Simulation summary

We ran DFT-PBEsol on Be<sub>2</sub>Cd<sub>2</sub>SeTe<sub>3</sub> (#42) and found that its static dielectric constant κ is 11.

When CsSrBiBr6 (P312) (-0.8% biaxial strain in the (11-20) plane) is calculated with DFT-r2SCAN, the lowest optical phonon frequency at Γ (imaginary shown as negative) is 12.52 cm-1, the average ε<sub>∞</sub> is 2.906 and the direction-averaged n(0) is 1.705.

We ran DFT-HSE06 on Rb2MoF4Br2 (I4/mmm) and found that its computed E<sub>gap</sub> is 2.5 eV.

When AlN (-1.6% (11-20) biaxial strain) is calculated with DFT-PBEsol, the strain energy E<sub>s</sub> is 6.630 meV/atom and the average of the two in-plane principal stresses (tension taken as positive) is -6.245 GPa.

When Y3Sc2InN6 (P3m1) is calculated with DFT-PBEsol, the lowest optical phonon frequency at Γ (imaginary shown as negative) is 76.42 cm-1.

We ran DFT (LDA) on Pt<sub>5</sub>IrGe<sub>2</sub>Si (#38) and found that its enthalpy of formation is -0.4 eV atom⁻¹.

When Ga3AlN3Sb (P3m1) is calculated with DFT-PBEsol, the lowest optical phonon frequency at Γ (imaginary shown as negative) is 31.48 cm-1.

When Sb<sub>4</sub>S<sub>5</sub> (#4) is calculated with r2SCAN+D3(BJ) (remark: without LO-TO splitting), the highest-frequency Γ mode without LO–TO splitting is 355 cm-1.